First-principles data

compound, case, method, remark, result
wurtzite ZnO(0001) capacitor with short-circuited Ta(110) electrodes, "8 cation planes thick, bcc Ta strained to fit the film, single domain, at the interface that the polarization points toward", r²SCAN+rVV10, not checked against measurements; an electrode reconstructed; an interface reacted; the film reconstructed here, "number of contacts from film O to electrode Ta, normalized by interface area 31.0 per nm²; length of the shortest contact between oxygen in the film and tantalum in the electrode 2.02 Å; mean contact distance between the film's oxygen and the electrode's tantalum atoms 2.09 Å; number of contacts from film Zn to electrode Ta, normalized by interface area 22.2 per nm²; length of the shortest contact between zinc in the film and tantalum in the electrode 2.65 Å; mean contact distance between the film's zinc and the electrode's tantalum atoms 3.05 Å"
"shorted FeCAP made of (001)-oriented Pca21 Hf0.5Zr0.5O2 and (111)-oriented, tantalum-terminated TaN electrodes", "8 cation planes thick, ordered alloy, rock-salt TaN strained to fit the film, abrupt single-domain model, polarization counted from cubic fluorite, with 1/2 H added for each outermost cation at its top interface, polarized away from the top interface, at the interface that the polarization points toward", r²SCAN+rVV10, not checked against measurements, "number of contacts from film O to electrode Ta, normalized by interface area 10.1 per nm²; length of the shortest contact between oxygen in the film and tantalum in the electrode 2.00 Å; mean contact distance between the film's oxygen and the electrode's tantalum atoms 2.13 Å; number of contacts from film Zr to electrode Ta, normalized by interface area 15.1 per nm²; length of the shortest contact between zirconium in the film and tantalum in the electrode 2.89 Å; mean contact distance between the film's zirconium and the electrode's tantalum atoms 3.31 Å"